Within r²SCAN, CuAlS2 (P6_3/mmc) (uniaxial strain ∥ [11-20]: +2.4%, transverse dimensions constant) is found to have a lowest optical phonon frequency at Γ (imaginary shown as negative) of 28.94 1/cm, a mean electronic dielectric constant ε∞ of 6.170 and a polarization-averaged long-wavelength refractive index of 2.484. Experimentally, unstrained CuAlS2 (chalcopyrite, I-42d) has a refractive index of 2.4.
CaBe2N2 (I4/mcm) was studied in HSE, where its theoretical direct band gap equals 3.787 eV.